a-InGaZnO4 model prepared by cooling at 270 K/ps, metal atom (of those within 4 Å) whose 1s level changes most at interstitial H (charge +1) / HSE06 on r2SCAN geometries (remark: such values missed their lab check; a learned potential made the glass; some sites include a lasting rearrangement of the glass) / average magnitude of C_Q(⁶⁷Zn) over 12 such Zn sites 35.4 MHz / 12-site minimum of the magnitude of C_Q = eQV_zz/h for Zn-67 where the atom in question is Zn 16.6 MHz / unsigned ⁶⁷Zn QCC (C_Q), max. over 12 Zn sites 53.1 MHz / 1σ variation over 12 Zn sites in the unsigned ⁶⁷Zn NMR quadrupolar coupling C_Q 12.1 MHz / size of the quadrupole coupling C_Q of ⁶⁷Zn (mean over the 4 sites where it's bonded to 3 O) 49.2 MHz / size of the quadrupole coupling C_Q of ⁶⁷Zn (mean over the 7 sites where it's bonded to 4 O) 30.3 MHz
hydroxylated α-cristobalite SiO2(101) (single silanols, 4.9 OH/nm²), C atom (in C2H7HfO2S; bonded to 3 H and O; one of 2 alike) of the adsorbed product of the step O-Hf(OMe)3* + H2S → O-Hf(OMe)2(SH)* + MeOH (earlier: Hf(OMe)4 monomer binds at O-H and loses OMe as MeOH), coverage 0.61 × 10¹⁴ cm⁻² / r2SCAN+rVV10 (remark: the product may have lower forms) / bonded C–H distance 1.09 Å / bonded C–O distance 1.42 Å / height above the topmost non-hydrogen atom of the adsorbate-free surface 1.3 Å